First-principles data

Within DFT-r2SCAN, Y2Pd12Ga7 (space group P-3) is found to have a Ga 4p orbital occupancy per atom of 2.1 and a centroid of the occupied Ga 4p PDOS (EF = 0) of -3.42 eV.

TaPd₆Ag (space group P4/mmm) was studied in DFT-r2SCAN, where its Ta 5d orbital occupancy per atom equals 3.6, its centroid of the occupied Ta 5d PDOS (EF = 0) equals -3.36 eV, its Pd 4d orbital occupancy per atom equals 9.3, its centroid of the occupied Pd 4d PDOS (EF = 0) equals -2.79 eV, its Ag 4d orbital occupancy per atom equals 9.8 and its centroid of the occupied Ag 4d PDOS (EF = 0) equals -4.16 eV.

BaEu2PdO5 (space group P4/mbm) was studied in DFT-r2SCAN, where its Ba 5p orbital occupancy per atom equals 5.9, its occupied Ba 5p band centre relative to the VBM equals -11.62 eV, its Eu 5d orbital occupancy per atom equals 1.2, its occupied Eu 5d band centre relative to the VBM equals -3.05 eV, its Eu 4f orbital occupancy per atom equals 6.3 and its occupied Eu 4f band centre relative to the VBM equals -1.07 eV.

AuRhS2 (space group P2/c) was studied in DFT-r2SCAN, where its Au 5d orbital occupancy per atom equals 9.6, its occupied Au 5d band centre relative to the VBM equals -3.66 eV, its Rh 4d orbital occupancy per atom equals 7.8, its occupied Rh 4d band centre relative to the VBM equals -3.02 eV, its S 3p orbital occupancy per atom equals 4.4 and its occupied S 3p band centre relative to the VBM equals -4.38 eV.